We ran DFT (r2SCAN) on a H interstitial (H_i) in c-BN (charge 0, C3v symmetry, atom: the defect's H, with 1 N and 1 B as neighbours) and found that its N-H-B angle is 180 degrees, its H...N separation to the closest acceptor toward which the N-H bond is directed is 2.07 Å, its R(N···N) to the nearest acceptor faced by the N–H group is 2.9 Å and its θ(N-H...N) to the closest acceptor in front of the N-H bond is 133 degrees.